compound & system & functional & remark & binding energy E_b of the aluminum 2p3/2 level with respect to the vacuum level of the surface without adsorbates (calibrated to one measured line) [eV] \\
\hline
am-Al2O3 with a surface OH concentration of 7.2 per nm² & surface Al atom (bonded to 4 O, and to C of the adsorbate; 1.5 Å below the adsorbate-free surface's top heavy atom) beside intact adsorbed CH2, adsorbed at an areal density of 0.90/nm² & r2SCAN ΔSCF on r2SCAN+rVV10 geometries & one small patch, and a learned potential made the glass; the surface is metastable, as it has a lower form; its calibration, in a metal, may not carry over; at best metastable, as a reacted form is lower; a bond of the surface opens & 79.39 \\